Calculated properties

Ti3Rh3Si2P (space group P-6)
functional: r2SCAN+rVV10
remark: the magnetic order is undecided
max. atomic moment: 0.09 Bohr magnetons
saturation magnetization: 0.05 T
Fermi-level spin polarization magnitude: 3 %
ferromagnetic stabilization energy relative to the lowest competing magnetic order: 0.6 meV per magnetic atom

RbPtIr2O6 (space group Cmmm)
functional: r2SCAN
max. atomic moment: 0.18 Bohr magnetons
saturation magnetization: 0.00 T
Fermi-level spin polarization magnitude: 0.00 %
ferromagnetic stabilization energy relative to the lowest competing magnetic order: -9 meV per magnetic atom

FeCo2Ni3Pt3 (space group Imm2)
functional: r2SCAN
max. atomic moment: 3.25 Bohr magnetons
saturation magnetization: 1.06 T
Fermi-level spin polarization magnitude: 55 %
ferromagnetic stabilization energy relative to the lowest competing magnetic order: 83 meV per magnetic atom

Cs3Ag (space group P-62m)
functional: r2SCAN
remark: the magnetic order is undecided
max. atomic moment: 0.03 Bohr magnetons
saturation magnetization: 0.01 T
Fermi-level spin polarization magnitude: 31 %

CrWO4 (space group P-421m)
functional: HSE06
max. atomic moment: 2.45 Bohr magnetons
saturation magnetization: 0.00 T
ferromagnetic stabilization energy relative to the lowest competing magnetic order: -21 meV per magnetic atom

CuZnTiO4 (space group Imma)
functional: r2SCAN
max. atomic moment: 0.66 Bohr magnetons
saturation magnetization: 0.00 T
ferromagnetic stabilization energy relative to the lowest competing magnetic order: -1 meV per magnetic atom

Mn2Fe2PS3 (space group Amm2)
functional: r2SCAN
max. atomic moment: 4.22 Bohr magnetons
saturation magnetization: 0.00 T
ferromagnetic stabilization energy relative to the lowest competing magnetic order: -166 meV per magnetic atom

Sr11Sb10 (space group Immm)
functional: r2SCAN+rVV10
max. atomic moment: 0.18 Bohr magnetons
saturation magnetization: 0.00 T
Fermi-level spin polarization magnitude: 0.00 %
ferromagnetic stabilization energy relative to the lowest competing magnetic order: -6.3 meV per magnetic atom

FeCo5Ga4 (space group P4/mmm)
functional: r2SCAN
max. atomic moment: 3.09 Bohr magnetons
saturation magnetization: 0.51 T
Fermi-level spin polarization magnitude: 5 %
ferromagnetic stabilization energy relative to the lowest competing magnetic order: 118 meV per magnetic atom

Ti2Re (space group I4/mmm)
functional: r2SCAN
max. atomic moment: 0.49 Bohr magnetons
saturation magnetization: 0.31 T
Fermi-level spin polarization magnitude: 31 %
ferromagnetic stabilization energy relative to the lowest competing magnetic order: 6.2 meV per magnetic atom

Fe2Al2As2O9 (space group Pbam)
functional: r2SCAN+U
max. atomic moment: 3.71 Bohr magnetons
saturation magnetization: 0.00 T
ferromagnetic stabilization energy relative to the lowest competing magnetic order: -152 meV per magnetic atom

Ac2CuO4 (space group I4/mmm)
functional: r2SCAN+U
max. atomic moment: 0.54 Bohr magnetons
saturation magnetization: 0.00 T
ferromagnetic stabilization energy relative to the lowest competing magnetic order: -140 meV per magnetic atom

Lu2BiGa3Mo2O12 (space group I41/acd)
functional: r2SCAN+U
remark: the magnetic order is undecided
max. atomic moment: 1.77 Bohr magnetons
saturation magnetization: 0.00 T
ferromagnetic stabilization energy relative to the lowest competing magnetic order: -2 meV per magnetic atom

Ba4Ru3O15 (space group Cmc21)
functional: r2SCAN
remark: the magnetic order is undecided
max. atomic moment: 0.42 Bohr magnetons
saturation magnetization: 0.00 T
ferromagnetic stabilization energy relative to the lowest competing magnetic order: -3 meV per magnetic atom

Fe3Co2NiSi2 (space group R3m)
functional: r2SCAN
max. atomic moment: 3.05 Bohr magnetons
saturation magnetization: 1.52 T
Fermi-level spin polarization magnitude: 46 %
ferromagnetic stabilization energy relative to the lowest competing magnetic order: 25 meV per magnetic atom

ZrV3O8 (space group Pc)
functional: r2SCAN+U
max. atomic moment: 0.84 Bohr magnetons
saturation magnetization: 0.29 T
ferromagnetic stabilization energy relative to the lowest competing magnetic order: 1 meV per magnetic atom